DyHCl2 in P6_3/mmc, (0001) surface plane
functional: band alignment (HSE06, as a correction to r2SCAN+rVV10)
margin for making hydrogen at pH 7 by HSE06: 1.57 eV
margin for making oxygen at pH 7 by HSE06: 2.58 eV
limiting margin for splitting neutral water by HSE06 at the most stable face: 1.57 eV

PtAsS in Pbcn, (100) surface plane
functional: band alignment (HSE06, as a correction to r2SCAN+rVV10)
margin for making hydrogen at pH 7 by HSE06: -0.09 eV
margin for making oxygen at pH 7 by HSE06: 0.92 eV
limiting margin for splitting neutral water by HSE06 at the most stable face: -0.09 eV

SbSiTe3 in R-3, (0001) surface plane, atoms: as cut, against: water
functional: band alignment (HSE06, as a correction to r2SCAN+rVV10)
margin for making hydrogen at pH 7 by HSE06: 0.28 eV
margin for making oxygen at pH 7 by HSE06: -0.80 eV
limiting margin for splitting neutral water by HSE06: -0.80 eV

MgZn2Te3 in Cc, (010) surface plane
functional: band alignment (HSE06, as a correction to r2SCAN+rVV10)
margin for making hydrogen at pH 7 by HSE06: 0.73 eV
margin for making oxygen at pH 7 by HSE06: 0.63 eV
limiting margin for splitting neutral water by HSE06 at the most stable face: 0.63 eV

defect chalcopyrite zinc gallium telluride, (102) surface plane
functional: band alignment (HSE06, as a correction to r2SCAN+rVV10)
margin for making hydrogen at pH 7 by HSE06: 0.10 eV
margin for making oxygen at pH 7 by HSE06: 0.32 eV
limiting margin for splitting neutral water by HSE06 at the most stable face: 0.10 eV

lithium magnesium orthosilicate in Pc, (010) surface plane
functional: band alignment (HSE06, as a correction to r2SCAN+rVV10)
margin for making hydrogen at pH 7 by HSE06: 3.87 eV
margin for making oxygen at pH 7 by HSE06: 1.86 eV
limiting margin for splitting neutral water by HSE06 at the most stable face: 1.86 eV

Ga2Te3 in Cc, (010) surface
functional: band alignment (HSE06, as a correction to r2SCAN+rVV10)
margin for making hydrogen at pH 7 by HSE06: 0.27 eV
margin for making oxygen at pH 7 by HSE06: -0.20 eV
limiting margin for splitting neutral water by HSE06 at the most stable face: -0.20 eV

La4Ti3O12 in R-3, (0001) surface plane
functional: band alignment (HSE06, as a correction to r2SCAN+rVV10)
margin for making hydrogen at pH 7 by HSE06: 2.44 eV
margin for making oxygen at pH 7 by HSE06: 0.90 eV
limiting margin for splitting neutral water by HSE06 at the most stable face: 0.90 eV